First-principles data

Co at the Σ11 (332)[1-10] symmetric tilt grain boundary in fcc Cu, substituting on the most compressed Cu site, one solute atom per 1.20 nm² by DFT-r2SCAN (remark: this method missed its lab check) → segregation energy from a substitutional site in bulk Cu (negative if bound) 0.00 eV